Simulation summary

a-InGaZnO4 (low density, 4.75 g/cc), Ga atom (bonded to 4 O; 3.08 Å from the defect) at an O vacancy (charge +2; the missing O was bonded to 2 In, 1 Ga and 1 Zn; nearest metals Ga at 2.1 Å, In at 2.2 Å, In at 2.7 Å, Zn at 2.9 Å and Ga at 3.1 Å)
functional: r²SCAN
remark: such values missed their lab check; a learned potential made the glass; includes a lasting rearrangement of the glass
quadrupole interaction constant C_Q of the ⁷¹Ga nucleus: 22.7 MHz
ηQ: 0.27